Calculated properties

Compound  Case  Method  Remark  Ground-state charge state [e]
additional calcium atom in the amorphous Ta₃N₅ matrix  E_F = (E_VBM + E_CBM)/2  DD-PBE0 on r2SCAN geometries  not checked against measurements; a learned potential made the glass  2